Simulation summary

Na2TiO3 [R-3]; r2SCAN; magnetic moment 0.0 μB per atom
Zn3TeO6 (zinc orthotellurate) [R3]; r2SCAN+rVV10; magnetic moment 0.0 μB per atom
KAgZnAs4 [I-4m2]; r2SCAN+rVV10; magnetic moment 0.0 μB per atom
HfZrSeS5 [Pm]; r2SCAN+rVV10; magnetic moment 0.0 μB per atom
CrOBr2 [C2/m]; r2SCAN+rVV10 (remark: the magnetic order is undecided); magnetic moment 0.0 μB per atom
Ba2BiSb2 [Immm]; PBEsol; magnetic moment 0.0 μB per atom
Ba2LaGaO5 [Ama2]; r2SCAN; magnetic moment 0.0 μB per atom
Tl2TeCl6 [R-3]; r2SCAN+rVV10; magnetic moment 0.0 μB per atom
CeNCl [P4/nmm]; r2SCAN; magnetic moment 0.0 μB per atom
TlLaSnCl6 [P3]; r2SCAN+rVV10; magnetic moment 0.0 μB per atom
LaInTe2 [R-3m]; r2SCAN; magnetic moment 0.0 μB per atom
NbS2F2 [P-1]; r2SCAN; magnetic moment 0.0 μB per atom